Computed values

Q: What does HSE06 give for LuMgPtIn (space group F-43m)?
A: The calculated band gap is 0.00 eV.

Task: estimate the r2SCAN+U result for MnO(OH) (space group No. 1).
Answer: calculated band gap 1.22 eV